Simulation summary

* W at the Σ5 (001) twist grain boundary in bcc Mo, substitutional at the most compressed Mo site, one solute per 0.99 nm²: r2SCAN (remark: this method missed its lab check) segregation energy from a substitutional site in bulk Mo (negative if bound) 0.08 eV